r2SCAN + spin-orbit coupling predicts that In4Cu3AgTe8 (space group P1) (remark: The undoped crystal's own electrons and holes change the coefficient by 10 μV/K or more up to 10¹⁸ per cm³ at 600 K and up to 10¹⁹ at 900 K, and the second set's often at heavier doping and lower temperature too. Those values, of which some even have their sign reversed, hang on the gap, and on giving electrons and holes the same relaxation time. r2SCAN usually makes a gap too narrow. HSE06 gives these bands a gap of 0.75 eV) has a ratio of electrical conductivity to relaxation time along the highest-conductivity axis at 300 K without doping of 0.0031 ×10¹⁸ per Ω m s, a ratio of electrical conductivity to relaxation time along the highest-conductivity axis at 600 K without doping of 0.14 ×10¹⁸ per Ω m s, a ratio of electrical conductivity to relaxation time along the highest-conductivity axis at 900 K without doping of 0.61 ×10¹⁸ per Ω m s, a relaxation-time-normalized conductivity at 300 K (undoped, second-highest principal value) of 0.0031 ×10¹⁸ per Ω m s, a relaxation-time-normalized conductivity at 600 K (undoped, second-highest principal value) of 0.14 ×10¹⁸ per Ω m s and a relaxation-time-normalized conductivity at 900 K (undoped, second-highest principal value) of 0.60 ×10¹⁸ per Ω m s.